ordered Ga0.5Al0.5Sb (R3m), neutral antimony vacancy (VSb) (next to 1 Al and 3 Ga), 28-atom simulation cell | PBEsol | average outward breathing displacement of the defect's nearest neighbours: -0.319 Å | maximum host-atom displacement: 0.824 Å
ordered W0.2Mo0.8C (Amm2), neutral tungsten-on-molybdenum antisite defect (WMo) (site 2 of 2), 30-atom simulation cell | PBEsol | average outward breathing displacement of the defect's nearest neighbours: -0.003 Å | maximum host-atom displacement: 0.004 Å